Computed values

crystal & system & theory & remark & result \\
\hline
loss of one Br atom from adsorbed SiHBr3 to the surface, forming SiHBr2* and Br*, on Si-terminated WSi2(112) in the tetragonal phase & - & optB88-vdW//rev-vdW-DF2 & the same calculation in rev-vdW-DF2 missed its lab check & activation barrier from the adsorbed reactant 0.43 eV; energy of the transition state relative to the gas-phase reactant -0.19 eV \\
a-InGaZnO4 at a low density of 5.24 g/cm³ & Ga atom (bonded to 4 O; 3.65 Å from the defect) at interstitial H (charge +1; as a hydroxyl; nearest metals Zn at 2.4 Å, In at 2.6 Å, Zn at 2.6 Å, Zn at 2.8 Å and In at 2.9 Å) & r²SCAN & such values missed their lab check; a learned potential made the glass & quadrupole coupling C_Q of ⁷¹Ga 16.0 MHz; field-gradient asymmetry η 0.73 \\
α-quartz SiO2(0001) with a geminal silanol density of 9.7 nm⁻² & surface O atom (bonded to Si; accepting an H bond from N, accepting an H bond from O; 0.3 Å below the adsorbate-free surface's top heavy atom) beside reacted HfCp(NMe2)3 (turned into C11H25HfN3 (with H2 from the slab, on O)), at a coverage of 0.70/nm² & r2SCAN ΔSCF on r2SCAN+rVV10 geometries & its lab check passed, but had no case like this; other products may be lower & core-level O 1s binding energy (from the vacuum level of the adsorbate-free surface, calibrated to one measured line) 535.24 eV; core-level O 1s binding-energy shift (relative to the substrate's own line) -2.76 eV; initial-state part of the O 1s shift (relative to the substrate's own line) -2.12 eV; final-state (screening) part of the O 1s shift (relative to the substrate's own line) -0.64 eV \\
pseudomorphic Zr on TiN(111), with a full layer of O in the places of the next N & - & PBEsol & the same calculation in r2SCAN+rVV10 missed its lab check on wetting; an idealized termination & energy per atom to add monolayer 1 from the unstrained bulk metal (negative if it wets) 0.47 eV; energy per atom to add monolayer 2 from the unstrained bulk metal -0.21 eV; energy per atom to add monolayer 3 from the unstrained bulk metal 0.08 eV; change in surface energy from the first monolayer, against the bulk metal 0.98 J/m²; binding energy per atom of the first monolayer against free atoms (positive if bound) 6.32 eV \\
amorphous In-Zn oxide (In:Zn = 1:3) & O atom (neighbours Zn at 1.99 Å (which has 4 O), Zn at 2.06 Å (5 O), In at 2.12 Å (5 O), In at 2.18 Å (4 O); 3.13 Å from the defect) at an O vacancy (charge +1; the missing O was bonded to 1 In and 3 Zn; nearest metals In at 1.9 Å, Zn at 2.2 Å, Zn at 2.5 Å, Zn at 2.5 Å and In at 3.3 Å) & HSE06 on r2SCAN geometries & a learned potential made the glass; it may ionize in a larger cell; this form is never the stable one in HSE06 & net s spin on the atom (in its PAW sphere) 0.010 electrons; net p spin on the atom (in its PAW sphere) 0.045 electrons \\
indium zinc oxide (amorphous, 1 In per 2 Zn) & O atom (neighbours Zn at 1.95 Å (which has 4 O), In at 2.04 Å (5 O), In at 2.05 Å (4 O); 5.42 Å from the defect) at an O vacancy holding one H (charge 0; as H on metal; the missing O was bonded to 1 In and 2 Zn; nearest metals Zn at 1.8 Å, Zn at 2.0 Å, In at 2.1 Å, In at 3.2 Å and Zn at 3.3 Å) & HSE06 on r2SCAN geometries & a learned potential made the glass; it may ionize in a larger cell; this form is never the stable one in HSE06 & net s spin on the atom (in its PAW sphere) 0.008 electrons; net p spin on the atom (in its PAW sphere) 0.053 electrons \\
amorphous phase of In-Ga-Zn-O with 10:1:1 cation stoichiometry & O atom (bonded to 3 In; 3.39 Å from the defect) at an O vacancy (charge +2; the missing O was bonded to 4 In; nearest metals In at 2.1 Å, In at 2.4 Å, In at 2.6 Å, In at 2.6 Å and Zn at 3.4 Å) & HSE06 on r2SCAN geometries & such values missed their lab check; a learned potential made the glass & quadrupole coupling C_Q of ¹⁷O 4.79 MHz \\
dissociative ionization of gaseous Ge(SH)2 by electron impact to give Ge(SH) + SH⁺ + 2 e⁻ & - & r2SCAN-D4//ωB97X-D3(BJ) & not checked against measurements & thermochemical threshold energy at 0 K 13.63 eV \\
gas-phase dissociation Se(vinyl)⁺ (rearranged) → Se + C2H3⁺ & - & ωB97M-V//ωB97X-D3(BJ) & not checked against measurements; a ground state's spin is unsure & dissociation energy at 0 K 3.10 eV \\
CHCHCHCCH adsorbed on the Si-terminated (10-11) surface of hexagonal MoSi2 & - & optB88-vdW//rev-vdW-DF2 & the same calculation in rev-vdW-DF2 missed its lab check & formation energy (against CH4(g) and H2(g)) 5.10 eV \\
gas-phase reaction BiMe2Cl → BiMe2 + Cl & - & a collision-limit estimate on ωB97M-V//PBE0-D3(BJ) & not checked against measurements & log10 of an upper bound on the high-pressure rate constant in s⁻¹ (200 °C) -19.8; log10 of an upper bound on the high-pressure rate constant in s⁻¹ (300 °C) -13.5; log10 of an upper bound on the high-pressure rate constant in s⁻¹ (400 °C) -9.1 \\
sublimation Y2(C2H12B2N)6(s) → Y2(C2H12B2N)6(g) (C2H12B2N has SMILES [BH3-][N+]([BH3-])(C)C) & molecular crystal, space group Pna21, 4 formula units per primitive cell & r2SCAN-D4//rev-vdW-DF2 & the same calculation in rev-vdW-DF2 missed its lab check on differences between like compounds & static sublimation energy (no vibrations) 168.6 kJ/mol; sublimation enthalpy at 298 K (estimated as the static energy minus 2RT) 163.6 kJ/mol; D4 dispersion part of the static sublimation energy 113.3 kJ/mol \\